Computed values

a-InGaZnO₄ (cooling rate 3 K/ps), In atom (bonded to 6 O; to 5 O without the defect; 3.92 Å from the defect) at an O vacancy (charge +2; the missing O was bonded to 2 Ga and 1 Zn; nearest metals Ga at 1.9 Å, Zn at 1.9 Å, Ga at 2.0 Å, Zn at 3.2 Å and Zn at 3.3 Å)
functional: LAK on r2SCAN geometries
remark: such values missed their lab check, which had only other elements; a learned potential made the glass
¹¹⁵In C_Q: 175 MHz